First-principles data

## orthorhombic MgAl2SiN4 (120) surface (Pmn21, orthorhombic)
r2SCAN meta-GGA results
surface energy: 2.24 J m-2